Simulation summary

amorphous InGaZnO4 of low density (4.75 g/cm³), In atom (bonded to 5 O; to 6 O without the defect; 2.65 Å from the defect) at an O vacancy holding one H (charge -1; as H on metal; the missing O was bonded to 2 In and 1 Ga; nearest metals Ga at 1.7 Å, In at 2.6 Å, Ga at 3.2 Å, Zn at 3.3 Å and In at 3.5 Å) by LAK on r2SCAN geometries (remark: such values missed their lab check, which had only other elements; a learned potential made the glass; it may ionize in a larger cell; metals trap two of the electrons, and in HSE06 such forms are almost never as stable as charge +1) → ¹¹⁵In nuclear quadrupole coupling constant (C_Q) 339 MHz